At the PBEsol+SOC level, L12 TiPd3 (remark: doubtful) shows a mean density of states in a window of roughly ±0.2 eV centred on E_F of 0.350 states/eV per atom and a Fermi-surface average of v_F of 2.380 10⁵ m/s.
At the AM05 level, Cu2Sb [P4/nmm] (-1.5% uniaxial strain along [110]) shows a mean density of states in a window of roughly ±0.2 eV centred on E_F of 0.283 states/eV per atom, an elastic strain energy of 1.183 meV per atom and a stress along the uniaxial loading direction (positive for tension) of -1.584 GPa.